crystal  symmetry  system  functional  remark  result
CoScF6  R-3  -  PBEsol+SOC  doubtful: the average over energy may be far from the value at the Fermi level itself, and can even change the other way  density of states within about 0.2 eV of the Fermi level 0.834 states/eV per atom
Mg3Ag5  C2/m  on the lattice of Ag5Ga3  HSE06 hybrid DFT  -  density of states within about 0.2 eV of the Fermi level 0.237 states/eV per atom
CdSnTeSe  P4/mmm  -  DFT-LDA  -  density of states within about 0.2 eV of the Fermi level 0.184 states/eV per atom; mean Fermi velocity 7.460 10⁵ m/s
ScGe3  P63/mmc  -  LDA (VWN)  doubtful  density of states within about 0.2 eV of the Fermi level 0.530 states/eV per atom
In2Se  P63/mmc  -  SCAN  -  density of states within about 0.2 eV of the Fermi level 0.304 states/eV per atom
Ag3Pt3La2  Amm2  +3.6% biaxial strain in the (001) plane  DFT (PBEsol)  -  density of states within about 0.2 eV of the Fermi level 0.508 states/eV per atom; energy relative to the unstrained cell 16.60 meV/atom; mean in-plane stress, positive in tension 2.512 GPa
Al5Cu2Ni2Rh  P4mm  -1% biaxial strain in the (001) plane  r2SCAN+SOC  -  density of states within about 0.2 eV of the Fermi level 0.319 states/eV per atom; mean in-plane stress, positive in tension -1.895 GPa
IrTa2  I4/mmm  -2% uniaxial strain along [001]  MS2  -  density of states within about 0.2 eV of the Fermi level 0.986 states/eV per atom; mean Fermi velocity 3.512 10⁵ m/s; energy relative to the unstrained cell 5.238 meV/atom; uniaxial stress, positive in tension -4.482 GPa